First-principles data

compound; space group; case; method; remark; energy of substitution [eV]
TiTaAl6; Cmmm; Zr substituting for Ti, 1 in 4; PET-MAD-S 1.6 (machine-learned potential); -; -0.2
GaAlBAs3; C2221; Si substituting for B, 1 in 4; DFT (r2SCAN); doubtful: it includes the strain energy of another functional's geometry; 0.6
ordered Ta2Se0.5S0.5; -; substitutional chlorine impurity at the sulfur site (Cl_S) in a sheet, site fraction 1/4; PET-OMat-S (machine-learned potential); -; 0.8
SnSe2; -; Ga substituting for Sn in a sheet, 1 in 12; rev-vdW-DF2; -; 0.6
ordered Ge0.25Si0.75; R-3; substitutional arsenic impurity at the germanium site (As_Ge), site fraction 1/8; DFT (PBEsol); doubtful: it includes the strain energy of another functional's geometry; 0.1
Al2CaSi2; P-3m1; substitutional zinc impurity at the aluminum site (Zn_Al), site fraction 1/12; MACE-MPA-0 (machine-learned potential); -; 0.3
HfZrTiN3; C2; S substituting for N (site 3 of 3), 1 in 15; DFT (PBEsol); -; 2.3
Ti2Ga; P63/mmc; Ge substituting for Ga, 1 in 12; DFT (PBEsol); doubtful: it includes the strain energy of another functional's geometry; -0.5
ordered Ta0.5Nb0.5N; P-6; substitutional hydrogen impurity at the nitrogen site (H_N), site fraction 1/18; PET-OMat-S (machine-learned potential); -; 2.6
Mo2S8TaW; Pmm2; substitutional chlorine impurity at the sulfur site (Cl_S) (next to 1 Mo and 2 W), site fraction 1/16; rVV10; -; 0.7
FeNbO4; Cmmm; substitutional nitrogen impurity at the oxygen site (N_O) (next to 2 Fe and 1 Nb), +2% (001) epitaxial strain ({001} in tetragonal indexing), dopant fraction 1/16; DFT (PBE); "not the ground state; doubtful: it includes the strain energy of another functional's geometry"; 3.6
AlBSb2; R3m; substitutional germanium impurity at the boron site (Ge_B), site fraction 1/7; PBE+D3(BJ); doubtful: it includes the strain energy of another functional's geometry; -0.9